We ran r2SCAN ΔSCF on r2SCAN+rVV10 geometries on a surface Ni atom (bonded to 4 Si, and to C of the adsorbate; 0.1 Å above the adsorbate-free surface's top heavy atom) beside intact adsorbed CpH on bare NiSi(010), in the setting Pnma, whose b is the shortest axis (coverage 0.89 per nm²) (remark: its lab check passed, but had no case like this; the thin slab distorts; the surface is metastable, as it has a lower form) and found that its Ni 2p3/2 relative binding energy (substrate line set to zero) is -0.82 eV, its initial-state contribution to the Ni 2p3/2 core-level shift relative to the substrate peak is -0.81 eV and its screening component of the substrate-referenced nickel 2p3/2 binding-energy shift is -0.01 eV.